Task: estimate the r2SCAN+rVV10 result for Mg-Ta co-doped wurtzite AlN with 25% Mg and 12.5% Ta on the cation sites ((0001) growth plane, -3% biaxial strain, disorder represented by a single quasi-random Al30Mg12Ta6N48 supercell).
Answer: mean BEC of Al perpendicular to c 2.62 e, average Born effective charge of Al along the c axis 2.68 e, mean BEC of Ta perpendicular to c 3.84 e, average Born effective charge of Ta along the c axis 4.39 e, mean BEC of Mg perpendicular to c 1.83 e and average Born effective charge of Mg along the c axis 2.02 e

Q: What does r2SCAN+rVV10 give for wurtzite Al0.75Sc0.25N carrying Si on the cation sublattice at 2.08% site occupancy and C on the anion sublattice at 2.08% site occupancy (zero external stress, random alloy modelled by one Al35Sc12SiCN47 SQS)?
A: The mean BEC of Al perpendicular to c is 2.61 e, the average Born effective charge of Al along the c axis is 2.74 e, the mean BEC of Sc perpendicular to c is 3.01 e, the average Born effective charge of Sc along the c axis is 3.27 e, the mean BEC of Si perpendicular to c is 2.97 e and the average Born effective charge of Si along the c axis is 3.21 e.

Q: What does r2SCAN+rVV10 give for wurtzite AlN with Sc on 41.7% of the cation sites ((0001) film at -3% biaxial strain, one quasi-random Al28Sc20N48 cell)?
A: The mean BEC of Al perpendicular to c is 2.64 e, the average Born effective charge of Al along the c axis is 2.76 e, the mean BEC of Sc perpendicular to c is 3.05 e, the average Born effective charge of Sc along the c axis is 3.13 e, the mean BEC of N perpendicular to c is -2.81 e and the average Born effective charge of N along the c axis is -2.92 e.

Q: What does r2SCAN+rVV10 give for La-substituted wurtzite Al0.75Sc0.25N (4.17% cation-site substitution) (zero external stress, random alloy modelled by one Al34Sc12La2N48 SQS)?
A: The mean BEC of Al perpendicular to c is 2.62 e, the average Born effective charge of Al along the c axis is 2.71 e, the mean BEC of Sc perpendicular to c is 3.04 e, the average Born effective charge of Sc along the c axis is 3.28 e, the mean BEC of La perpendicular to c is 3.88 e and the average Born effective charge of La along the c axis is 3.91 e.

Q: What does r2SCAN+rVV10 give for wurtzite Al0.67Sc0.33N with Zn on 8.33% of the cation sites and Ti on 8.33% of the cation sites (stress-free, one quasi-random Al24Sc16Ti4Zn4N48 cell)?
A: The mean BEC of Al perpendicular to c is 2.71 e, the average Born effective charge of Al along the c axis is 2.81 e, the mean BEC of Sc perpendicular to c is 3.05 e, the average Born effective charge of Sc along the c axis is 3.36 e, the mean BEC of Ti perpendicular to c is 3.56 e and the average Born effective charge of Ti along the c axis is 4.10 e.

Q: What does r2SCAN+rVV10 give for wurtzite AlN with B on 16.7% of the cation sites, with the dopants confined to every second basal plane (stress-free, Al40B8N48 cell)?
A: The mean BEC of Al perpendicular to c is 2.55 e, the average Born effective charge of Al along the c axis is 2.74 e, the mean BEC of B perpendicular to c is 2.31 e, the average Born effective charge of B along the c axis is 2.33 e, the mean BEC of N perpendicular to c is -2.51 e and the average Born effective charge of N along the c axis is -2.67 e.

Q: What does r2SCAN+rVV10 give for monoclinic (P21/c) ZrO2 with Al on 6.25% of the cation sites, Ce on 3.12% of the cation sites and compensating vacancies on 1.56% of the O sites (stress-free, one quasi-random Zr29Al2CeO63 cell)?
A: The mean Born effective charge on Al atoms is 3.40 e, the mean Born effective charge on Zr atoms is 5.27 e, the mean Born effective charge on Ce atoms is 5.49 e and the mean Born effective charge on O atoms is -2.62 e.

Q: What does r2SCAN+rVV10 give for In-substituted wurtzite AlN (8.33% cation-site substitution) ((0001) growth plane, +1% biaxial strain, disorder represented by a single quasi-random Al44In4N48 supercell)?
A: The mean BEC of Al perpendicular to c is 2.55 e, the average Born effective charge of Al along the c axis is 2.70 e, the mean BEC of In perpendicular to c is 2.62 e, the average Born effective charge of In along the c axis is 2.85 e, the mean BEC of N perpendicular to c is -2.56 e and the average Born effective charge of N along the c axis is -2.72 e.

Q: What does r2SCAN+rVV10 give for La-substituted wurtzite Al0.67Sc0.33N (4.17% cation-site substitution) (zero external stress, random alloy modelled by one Al30Sc16La2N48 SQS)?
A: The mean BEC of Al perpendicular to c is 2.65 e, the average Born effective charge of Al along the c axis is 2.74 e, the mean BEC of Sc perpendicular to c is 3.04 e, the average Born effective charge of Sc along the c axis is 3.29 e, the mean BEC of La perpendicular to c is 3.86 e and the average Born effective charge of La along the c axis is 3.77 e.

Task: estimate the r2SCAN+rVV10 result for wurtzite AlN with B on 8.33% of the cation sites, with the dopants filling whole columns along c (stress-free, Al44B4N48 cell).
Answer: mean BEC of Al perpendicular to c 2.53 e, average Born effective charge of Al along the c axis 2.71 e, mean BEC of B perpendicular to c 2.36 e, average Born effective charge of B along the c axis 2.31 e, mean BEC of N perpendicular to c -2.52 e and average Born effective charge of N along the c axis -2.67 e

Task: estimate the r2SCAN+rVV10 result for aluminum-doped monoclinic HfO2, S.G. P21/c, 6.25% cation-site doping, O-site vacancies 1.56% compensating and 3.12% uncompensated (zero external stress, random alloy modelled by one Hf30Al2O61 SQS).
Answer: mean Born effective charge on Al atoms 3.38 e, mean Born effective charge on Hf atoms 4.98 e and mean Born effective charge on O atoms -2.56 e

Task: estimate the r2SCAN+rVV10 result for wurtzite Al0.67Sc0.33N carrying Hf on the cation sublattice at 2.08% site occupancy and C on the anion sublattice at 2.08% site occupancy (zero external stress, random alloy modelled by one Al31Sc16HfCN47 SQS).
Answer: mean BEC of Al perpendicular to c 2.64 e, average Born effective charge of Al along the c axis 2.75 e, mean BEC of Sc perpendicular to c 3.02 e, average Born effective charge of Sc along the c axis 3.31 e, mean BEC of Hf perpendicular to c 3.38 e and average Born effective charge of Hf along the c axis 3.96 e

Q: What does r2SCAN+rVV10 give for Ga-Y co-doped wurtzite AlN with 8.33% Ga and 8.33% Y on the cation sites (zero external stress, random alloy modelled by one Al40Ga4Y4N48 SQS)?
A: The mean BEC of Al perpendicular to c is 2.56 e, the average Born effective charge of Al along the c axis is 2.70 e, the mean BEC of Ga perpendicular to c is 2.59 e, the average Born effective charge of Ga along the c axis is 2.72 e, the mean BEC of Y perpendicular to c is 3.19 e and the average Born effective charge of Y along the c axis is 3.29 e.

Q: What does r2SCAN+rVV10 give for Mg-V co-doped wurtzite AlN with 25% Mg and 12.5% V on the cation sites (zero external stress, random alloy modelled by one Al30Mg12V6N48 SQS) (remark: the gap is narrow, which makes responses unsure)?
A: The mean BEC of Al perpendicular to c is 2.69 e, the average Born effective charge of Al along the c axis is 2.78 e, the mean BEC of V perpendicular to c is 3.24 e, the average Born effective charge of V along the c axis is 3.89 e, the mean BEC of Mg perpendicular to c is 1.85 e and the average Born effective charge of Mg along the c axis is 2.09 e.

Q: What does r2SCAN+rVV10 give for B-substituted wurtzite Al0.67Sc0.33N (8.33% cation-site substitution) ((0001) growth plane, -2% biaxial strain, disorder represented by a single quasi-random Al28Sc16B4N48 supercell)?
A: The mean BEC of Al perpendicular to c is 2.63 e, the average Born effective charge of Al along the c axis is 2.73 e, the mean BEC of Sc perpendicular to c is 3.14 e, the average Born effective charge of Sc along the c axis is 3.30 e, the mean BEC of B perpendicular to c is 2.40 e and the average Born effective charge of B along the c axis is 2.43 e.

Task: estimate the r2SCAN+rVV10 result for wurtzite Al0.67Sc0.33N carrying Zn on the cation sublattice at 2.08% site occupancy and O on the anion sublattice at 2.08% site occupancy (zero external stress, random alloy modelled by one Al31Sc16ZnN47O SQS).
Answer: mean BEC of Al perpendicular to c 2.64 e, average Born effective charge of Al along the c axis 2.78 e, mean BEC of Sc perpendicular to c 2.98 e, average Born effective charge of Sc along the c axis 3.30 e, mean BEC of Zn perpendicular to c 1.83 e and average Born effective charge of Zn along the c axis 1.81 e